DFT results

At the PET-OMat-S (machine-learned potential) level, CaPd2AsP3 [Imm2, no. 44] (biaxially strained by +2.4% in the (001) plane) (remark: without LO-TO splitting) shows a top optical phonon of 430 cm⁻¹.